Calculated properties

At the hybrid DFT (HSE06) level, Na3BeAlSi2O8 (P21212) shows a computed minimum direct energy gap of 6.22 eV.